Computed values

- non-crystalline In-Zn oxide of metal composition In:Zn = 1:2, O atom (neighbours Zn at 1.93 Å (which has 4 O), Zn at 1.97 Å (4 O), Zn at 1.97 Å (4 O), In at 2.20 Å (5 O); 2.74 Å from the defect) at an O vacancy (charge 0; the missing O was bonded to 2 In and 2 Zn; nearest metals Zn at 1.7 Å, In at 2.1 Å, In at 2.1 Å, Zn at 2.7 Å and Zn at 3.3 Å), 1 eV smearing, energy calibration from the experimental ZnO peak position: r2SCAN with half a core hole (remark: not checked against measurements; a learned potential made the glass; it may ionize in a larger cell) σ_peak (O K-edge absorption, 1st of 3 peaks) 1.01 Mb, cross section at the 2nd of 3 maxima in the O K-edge NEXAFS 0.47 Mb, O K-edge XANES intensity at the top of peak 3 of 3 (as a cross section) 0.46 Mb
- non-crystalline Ga-Zn oxide of metal composition Ga:Zn = 1:2, O atom (neighbours Ga at 1.88 Å (which has 4 O), Zn at 1.92 Å (4 O), Zn at 2.05 Å (4 O), Zn at 2.18 Å (5 O)), sample 1, generated by quenching, no defect introduced, smeared by 1 eV, energy axis anchored to the peak position measured for ZnO: LAK with a full core hole on r2SCAN geometries (remark: not checked against measurements; a learned potential made the glass) σ_peak (O K-edge absorption, 1st of 2 peaks) 0.81 Mb, cross section at the 2nd of 2 maxima in the O K-edge NEXAFS 0.97 Mb
- non-crystalline In-Ga oxide of metal composition In:Ga = 2:1, O atom (neighbours Ga at 1.89 Å (which has 4 O), Ga at 2.02 Å (5 O), In at 2.19 Å (7 O), In at 2.23 Å (6 O)), sample 2, generated by quenching, no defect introduced, smeared by 1 eV, energy axis anchored to the peak position measured for ZnO: r2SCAN with half a core hole (remark: not checked against measurements; a learned potential made the glass) σ_peak (O K-edge absorption, 1st of 4 peaks) 0.98 Mb, cross section at the 2nd of 4 maxima in the O K-edge NEXAFS 0.94 Mb, O K-edge XANES intensity at the top of peak 3 of 4 (as a cross section) 1.15 Mb, O K-edge absorption cross section at the 4th of 4 peaks 0.43 Mb
- non-crystalline Ga-Zn oxide of metal composition Ga:Zn = 1:5, O atom (neighbours Zn at 1.94 Å (which has 4 O), Zn at 1.97 Å (5 O), Zn at 1.99 Å (4 O), Zn at 2.06 Å (4 O)), sample 6, generated by quenching, no defect introduced, smeared by 1 eV, energy axis anchored to the peak position measured for ZnO: r2SCAN with a full core hole (remark: not checked against measurements; a learned potential made the glass) σ_peak (O K-edge absorption, 1st of 4 peaks) 1.18 Mb, cross section at the 2nd of 4 maxima in the O K-edge NEXAFS 0.80 Mb, O K-edge XANES intensity at the top of peak 3 of 4 (as a cross section) 0.50 Mb, O K-edge absorption cross section at the 4th of 4 peaks 0.39 Mb
- amorphous multicomponent oxide with In, Ga and Zn cations in a mole ratio of 2:3:1, O atom (neighbours Ga at 1.83 Å (which has 4 O), Ga at 1.87 Å (4 O), In at 2.00 Å (5 O)), sample 4, generated by quenching, no defect introduced, smeared by 1 eV, energy axis anchored to the peak position measured for ZnO: r2SCAN with half a core hole (remark: not checked against measurements; a learned potential made the glass) σ_peak (O K-edge absorption, 1st of 2 peaks) 1.40 Mb, cross section at the 2nd of 2 maxima in the O K-edge NEXAFS 0.74 Mb
- non-crystalline In-Ga oxide of metal composition In:Ga = 1:5, O atom (of a hydroxyl; neighbours Ga at 1.83 Å (which has 4 O), Ga at 2.07 Å (5 O); H at 0.983 Å; 0.98 Å from the defect) at interstitial H (charge +1; as a hydroxyl; nearest metals Ga at 2.3 Å, Ga at 2.6 Å, Ga at 2.6 Å, Ga at 2.7 Å and Ga at 2.9 Å), 1 eV smearing, energy calibration from the experimental ZnO peak position: LAK with a full core hole on r2SCAN geometries (remark: not checked against measurements; a learned potential made the glass) σ_peak (O K-edge absorption, 1st of 4 peaks) 0.92 Mb, cross section at the 2nd of 4 maxima in the O K-edge NEXAFS 1.14 Mb, O K-edge XANES intensity at the top of peak 3 of 4 (as a cross section) 1.27 Mb, O K-edge absorption cross section at the 4th of 4 peaks 0.37 Mb
- a-InGaZnO4 (low density, 4.75 g/cc), O atom (neighbours Ga at 1.84 Å (which has 4 O), In at 2.09 Å (4 O), In at 2.14 Å (5 O); 2.75 Å from the defect) at an O vacancy (charge +2; the missing O was bonded to 2 In and 1 Ga; nearest metals In at 2.1 Å, In at 2.3 Å, Ga at 2.7 Å, Ga at 3.3 Å and Ga at 3.9 Å), 1 eV smearing, energy calibration from the experimental ZnO peak position: LAK with a full core hole on r2SCAN geometries (remark: not checked against measurements; a learned potential made the glass) σ_peak (O K-edge absorption, 1st of 4 peaks) 0.83 Mb, cross section at the 2nd of 4 maxima in the O K-edge NEXAFS 0.75 Mb, O K-edge XANES intensity at the top of peak 3 of 4 (as a cross section) 0.79 Mb, O K-edge absorption cross section at the 4th of 4 peaks 0.42 Mb
- non-crystalline In-Zn oxide of metal composition In:Zn = 1:5, O atom (neighbours Zn at 1.97 Å (which has 4 O), Zn at 1.98 Å (4 O), Zn at 2.00 Å (3 O), In at 2.14 Å (5 O); 3.66 Å from the defect) at an O vacancy (charge 0; the missing O was bonded to 1 In and 3 Zn; nearest metals Zn at 1.6 Å, Zn at 1.7 Å, In at 2.2 Å, Zn at 2.6 Å and Zn at 3.1 Å), 1 eV smearing, energy calibration from the experimental ZnO peak position: r2SCAN with a full core hole (remark: not checked against measurements; a learned potential made the glass) σ_peak (O K-edge absorption, 1st of 4 peaks) 0.80 Mb, cross section at the 2nd of 4 maxima in the O K-edge NEXAFS 0.89 Mb, O K-edge XANES intensity at the top of peak 3 of 4 (as a cross section) 0.54 Mb, O K-edge absorption cross section at the 4th of 4 peaks 0.58 Mb
- non-crystalline Ga-Zn oxide of metal composition Ga:Zn = 5:1, O atom (neighbours Ga at 1.89 Å (which has 4 O), Ga at 1.92 Å (5 O), Ga at 1.94 Å (5 O)), sample 7, generated by quenching, no defect introduced, smeared by 1 eV, energy axis anchored to the peak position measured for ZnO: r2SCAN with a full core hole (remark: not checked against measurements; a learned potential made the glass) σ_peak (O K-edge absorption, 1st of 3 peaks) 1.42 Mb, cross section at the 2nd of 3 maxima in the O K-edge NEXAFS 0.85 Mb, O K-edge XANES intensity at the top of peak 3 of 3 (as a cross section) 0.44 Mb
- amorphous multicomponent oxide with In, Ga and Zn cations in a mole ratio of 2:1:3, O atom (neighbours Zn at 1.94 Å (which has 4 O), In at 2.10 Å (6 O), In at 2.13 Å (6 O), In at 2.32 Å (6 O)), sample 1, generated by quenching, no defect introduced, smeared by 1 eV, energy axis anchored to the peak position measured for ZnO: LAK with a full core hole on r2SCAN geometries (remark: not checked against measurements; a learned potential made the glass) σ_peak (O K-edge absorption, 1st of 3 peaks) 0.92 Mb, cross section at the 2nd of 3 maxima in the O K-edge NEXAFS 0.92 Mb, O K-edge XANES intensity at the top of peak 3 of 3 (as a cross section) 0.32 Mb
- amorphous Ga-Zn oxide (Ga:Zn = 1:1), O atom (neighbours Ga at 1.81 Å (which has 4 O), Ga at 1.84 Å (4 O), Zn at 2.11 Å (4 O); 3.52 Å from the defect) at an O vacancy (charge +2; the missing O was bonded to 2 Ga and 1 Zn; nearest metals Zn at 2.5 Å, Ga at 2.9 Å, Ga at 2.9 Å, Zn at 2.9 Å and Ga at 3.1 Å), 1 eV broadening, energy scale calibrated to ZnO's measured peak: r2SCAN with half a core hole (remark: not checked against measurements; a learned potential made the glass; includes a lasting rearrangement of the glass) σ_peak (O K-edge absorption, 1st of 2 peaks) 1.05 Mb, cross section at the 2nd of 2 maxima in the O K-edge NEXAFS 0.98 Mb
- non-crystalline In-Zn oxide of metal composition In:Zn = 2:1, O atom (neighbours In at 2.08 Å (which has 5 O), In at 2.12 Å (6 O), In at 2.18 Å (6 O)), sample 8, generated by quenching, no defect introduced, smeared by 1 eV, energy axis anchored to the peak position measured for ZnO: r2SCAN with a full core hole (remark: not checked against measurements; a learned potential made the glass) σ_peak (O K-edge absorption, 1st of 2 peaks) 0.97 Mb, cross section at the 2nd of 2 maxima in the O K-edge NEXAFS 0.68 Mb
- amorphous multicomponent oxide with In, Ga and Zn cations in a mole ratio of 1:1:2, mean spectrum of 64 random O atoms, pristine, broadened by 1 eV, energies aligned to the experimental peak of ZnO: r2SCAN with a full core hole (remark: not checked against measurements; a learned potential made the glass) height of the only peak in the O K-edge absorption cross-section 0.94 Mb
- amorphous multicomponent oxide with In, Ga and Zn cations in a mole ratio of 5:1:6, O atom (neighbours Zn at 1.86 Å (which has 4 O), Zn at 1.88 Å (4 O), In at 2.03 Å (4 O)), sample 5, generated by quenching, no defect introduced, smeared by 1 eV, energy axis anchored to the peak position measured for ZnO: r2SCAN with half a core hole (remark: not checked against measurements; a learned potential made the glass) height of the only peak in the O K-edge absorption cross-section 1.26 Mb
- amorphous multicomponent oxide with In, Ga and Zn cations in a mole ratio of 10:1:1, O atom (neighbours Ga at 1.99 Å (which has 5 O), In at 2.10 Å (5 O), In at 2.16 Å (5 O), In at 2.48 Å (6 O)), sample 6, generated by quenching, no defect introduced, smeared by 1 eV, energy axis anchored to the peak position measured for ZnO: LAK with a full core hole on r2SCAN geometries (remark: not checked against measurements; a learned potential made the glass) σ_peak (O K-edge absorption, 1st of 2 peaks) 1.13 Mb, cross section at the 2nd of 2 maxima in the O K-edge NEXAFS 0.39 Mb
- amorphous Ga2O3, O atom (neighbours Ga at 1.82 Å (which has 5 O), Ga at 1.92 Å (5 O), Ga at 1.98 Å (5 O); 2.2 Å from the defect) at an O vacancy (charge 0; the missing O was bonded to 3 Ga; nearest metals Ga at 1.4 Å, Ga at 1.5 Å, Ga at 2.8 Å, Ga at 3.2 Å and Ga at 3.3 Å), 1 eV broadening, energy scale calibrated to ZnO's measured peak: r2SCAN with a full core hole (remark: not checked against measurements; a learned potential made the glass) σ_peak (O K-edge absorption, 1st of 3 peaks) 1.44 Mb, cross section at the 2nd of 3 maxima in the O K-edge NEXAFS 0.72 Mb, O K-edge XANES intensity at the top of peak 3 of 3 (as a cross section) 0.70 Mb
- amorphous multicomponent oxide with In, Ga and Zn cations in a mole ratio of 2:1:1, O atom (neighbours In at 2.10 Å (which has 6 O), Zn at 2.11 Å (4 O), In at 2.13 Å (6 O), In at 2.15 Å (5 O)), sample 7, generated by quenching, no defect introduced, smeared by 1 eV, energy axis anchored to the peak position measured for ZnO: r2SCAN with a full core hole (remark: not checked against measurements; a learned potential made the glass) σ_peak (O K-edge absorption, 1st of 2 peaks) 0.87 Mb, cross section at the 2nd of 2 maxima in the O K-edge NEXAFS 0.91 Mb
- non-crystalline Ga-Zn oxide of metal composition Ga:Zn = 2:1, O atom (neighbours Ga at 1.83 Å (which has 3 O), Ga at 1.98 Å (5 O), Ga at 2.07 Å (5 O); 2.87 Å from the defect) at an O vacancy (charge 0; the missing O was bonded to 2 Ga and 1 Zn; nearest metals Ga at 1.5 Å, Ga at 1.6 Å, Zn at 1.6 Å, Zn at 3.7 Å and Ga at 3.8 Å), 1 eV smearing, energy calibration from the experimental ZnO peak position: r2SCAN with a full core hole (remark: not checked against measurements; a learned potential made the glass) σ_peak (O K-edge absorption, 1st of 2 peaks) 0.82 Mb, cross section at the 2nd of 2 maxima in the O K-edge NEXAFS 1.11 Mb
- amorphous In-Ga-Zn oxide (In:Ga:Zn = 1:3:2), O atom (neighbours Zn at 1.93 Å (which has 5 O), Ga at 1.94 Å (3 O), Zn at 2.10 Å (4 O), Zn at 2.10 Å (4 O); 3.27 Å from the defect) at an O vacancy (charge 0; the missing O was bonded to 2 Ga and 2 Zn; nearest metals Zn at 1.5 Å, Ga at 1.5 Å, Zn at 2.3 Å, Ga at 2.3 Å and Ga at 3.5 Å), 1 eV broadening, energy scale calibrated to ZnO's measured peak: r2SCAN with half a core hole (remark: not checked against measurements; a learned potential made the glass) σ_peak (O K-edge absorption, 1st of 2 peaks) 1.18 Mb, cross section at the 2nd of 2 maxima in the O K-edge NEXAFS 0.61 Mb
- non-crystalline In-Zn oxide of metal composition In:Zn = 5:1, O atom (neighbours In at 2.05 Å (which has 5 O), In at 2.06 Å (5 O), In at 2.14 Å (5 O)), sample 2, generated by quenching, no defect introduced, smeared by 1 eV, energy axis anchored to the peak position measured for ZnO: r2SCAN with a full core hole (remark: not checked against measurements; a learned potential made the glass) σ_peak (O K-edge absorption, 1st of 4 peaks) 0.89 Mb, cross section at the 2nd of 4 maxima in the O K-edge NEXAFS 0.69 Mb, O K-edge XANES intensity at the top of peak 3 of 4 (as a cross section) 0.53 Mb, O K-edge absorption cross section at the 4th of 4 peaks 0.38 Mb
- amorphous multicomponent oxide with In, Ga and Zn cations in a mole ratio of 1:2:1, O atom (neighbours Ga at 2.00 Å (which has 6 O), Zn at 2.02 Å (4 O), In at 2.19 Å (6 O), In at 2.19 Å (5 O)), sample 8, generated by quenching, no defect introduced, smeared by 1 eV, energy axis anchored to the peak position measured for ZnO: r2SCAN with half a core hole (remark: not checked against measurements; a learned potential made the glass) σ_peak (O K-edge absorption, 1st of 4 peaks) 0.94 Mb, cross section at the 2nd of 4 maxima in the O K-edge NEXAFS 1.14 Mb, O K-edge XANES intensity at the top of peak 3 of 4 (as a cross section) 1.18 Mb, O K-edge absorption cross section at the 4th of 4 peaks 0.33 Mb
- In2O3 (amorphous), O atom (neighbours In at 2.08 Å (which has 5 O), In at 2.12 Å (3 O), In at 2.15 Å (6 O); 2.79 Å from the defect) at an O vacancy (charge 0; the missing O was bonded to 3 In; nearest metals In at 1.8 Å, In at 2.0 Å, In at 2.6 Å, In at 3.5 Å and In at 3.8 Å), 1 eV smearing, energy calibration from the experimental ZnO peak position: LAK with a full core hole on r2SCAN geometries (remark: not checked against measurements; a learned potential made the glass; the structure isn't a minimum in HSE06) σ_peak (O K-edge absorption, 1st of 2 peaks) 0.79 Mb, cross section at the 2nd of 2 maxima in the O K-edge NEXAFS 0.69 Mb
- amorphous In-Zn oxide (In:Zn = 1:1), O atom (neighbours Zn at 1.95 Å (which has 4 O), In at 2.10 Å (6 O), In at 2.12 Å (6 O), Zn at 2.34 Å (5 O)), defect-free, quenched sample 5, 1 eV broadening, energy scale calibrated to ZnO's measured peak: LAK with a full core hole on r2SCAN geometries (remark: not checked against measurements; a learned potential made the glass) σ_peak (O K-edge absorption, 1st of 3 peaks) 1.05 Mb, cross section at the 2nd of 3 maxima in the O K-edge NEXAFS 0.75 Mb, O K-edge XANES intensity at the top of peak 3 of 3 (as a cross section) 0.66 Mb
- amorphous In-Ga oxide (In:Ga = 1:2), O atom (neighbours Ga at 1.88 Å (which has 5 O), Ga at 1.92 Å (5 O), In at 2.06 Å (5 O)), defect-free, quenched sample 8, 1 eV broadening, energy scale calibrated to ZnO's measured peak: r2SCAN with a full core hole (remark: not checked against measurements; a learned potential made the glass) σ_peak (O K-edge absorption, 1st of 3 peaks) 1.12 Mb, cross section at the 2nd of 3 maxima in the O K-edge NEXAFS 0.86 Mb, O K-edge XANES intensity at the top of peak 3 of 3 (as a cross section) 0.79 Mb